DFT (PBEsol) gives CdMnSi in P4/nmm (remark: not the ground state) a DOS near E<sub>F</sub> (about ±0.2 eV) of 0.560 states/eV per atom, a spin polarization near the Fermi level of -19.39 %, a shear modulus (VRH average) of 46.54 GPa, an aggregate Young's modulus Y (VRH) of 123.5 GPa, a c<sub>11</sub> of 179.1 GPa and a c<sub>12</sub> of 103.5 GPa. MACE-MPA-0 (machine-learned potential) predicts that VMnFeSn in F-43m has an aggregate compressional wave velocity V<sub>P</sub> of 5.131 km s⁻¹, a shear sound speed (polycrystalline) of 2.564 km s⁻¹ and an elastic Debye temperature θ<sub>D</sub> of 358.7 K.